Task: estimate the r2SCAN+rVV10 result for the reaction Ta-O + HBr → Ta-Br + H-O of one molecule with one Ta-O bond in amorphous Ta2O5 (at one 1.93 Å bond picked as typical, with the attacked Ta bonded to 5 O, and the leaving O to 2 Ta at an angle of 135° to the bond, in the product) (remark: a learned potential made the glass; other bonds change too; the molecule falls apart with next to no barrier; the attacked bond doesn't fully break).
Answer: leaving-group distance d(Ta–O_lg) at the attacked Ta 2.06 Å, distance between the attacked Ta and the Br of the molecule 2.75 Å, interatomic distance between the reacting molecule's Br and the migrating H 3.06 Å and d(O_leaving–H_transferred) 0.97 Å